When Cl substituting for Si at the Σ5 (310)[001] symmetric tilt grain boundary in fluorite CoSi2 (substituting for Si 0.2 Å from the boundary plane, one solute atom per 0.89 nm²) is calculated with r2SCAN meta-GGA (remark: not checked against measurements), the impurity segregation energy with respect to a substitutional lattice site in bulk CoSi₂ (negative if bound) is -0.81 eV.